Calculated properties

Q: What does r2SCAN+D4 give for C15 ZrV2 [Fd-3m]?
A: The lattice constant a is 7.403 Å.
Experiment gives ZrV2 (Fd-3m) a = 7.45 Å (C15).